DFT results

Formula, System, Method, Remark, Adsorption energy penalty vs. the clean surface (positive = weaker binding) [eV]
CH3O adsorbed on the Mo(321) surface with 2.4 preadsorbed Cp ligands per nm², 1.67 nm² of surface per periodic cell, optB88-vdW//rev-vdW-DF2, the same calculation in rev-vdW-DF2 missed its lab check on clean surfaces; the layer has a lower arrangement that the search missed; the clean surface's cell may differ in width, 0.34
SiH3N(CH3)2 adsorbed on the Cl-precovered Si-terminated C54-TiSi2(111) surface (10.3 Cl/nm²), 1.36 nm² of surface per periodic cell, optB88-vdW//rev-vdW-DF2, the same calculation in rev-vdW-DF2 missed its lab check on clean surfaces; the surface itself rearranges; the layer rearranges into a lower form than its reference; it may split as it lands; an adsorbed state may be short-lived; the layer has a lower arrangement that the search missed; may include a further rebuilding of the surface; it binds differently on the clean surface, 0.34
adsorbed RuCl2(CO)3 on Ru(0001) with preadsorbed O at 10.1 atoms/nm², 1.59 nm² of surface per periodic cell, optB88-vdW//rev-vdW-DF2, the same calculation in rev-vdW-DF2 missed its lab check on clean surfaces; an adsorbed state may be short-lived; it may split as it lands; the clean surface's cell may differ in width; it binds differently on the clean surface, 2.07
CH3O adsorbed on Rh(111) precovered with 1.9 acac per nm², "1.57 nm² cell, acac: acetylacetonate", RPBE//rev-vdW-DF2, the same calculation in rev-vdW-DF2 missed its lab check on clean surfaces; the clean surface's cell may differ in width, 0.08